First-principles data

Q: What does OFR2 give for a neutral manganese vacancy defect in tetragonal potassium manganese trichloride [I4/mcm, No. 140] (relative to the pure elements, supercell of 30 atoms) (remark: doubtful: it includes the strain energy of another functional's geometry)?
A: The formation energy is 2.12 eV.

Task: estimate the DFT (PBEsol) result for neutral antisite aluminum on the indium sublattice in tetragonal Zr₂Pd₂Ag₂InAl [P-4m2, No. 115] (relative to the pure elements, supercell of 32 atoms).
Answer: formation energy -0.18 eV

Q: What does PET-MAD-S 1.6 (machine-learned potential) give for a neutral Al-on-Pd antisite in La2Ir3PdAl4 [P-4m2] (40-atom cell, from the pure elements)?
A: The formation energy is 1.07 eV.

Task: estimate the HSE06 hybrid DFT result for a neutral niobium vacancy defect in hexagonal ZrNbRh₆ [P6₃/mmc, No. 194] (relative to the pure elements, supercell of 48 atoms) (remark: doubtful: it includes the strain energy of another functional's geometry).
Answer: formation energy 6.13 eV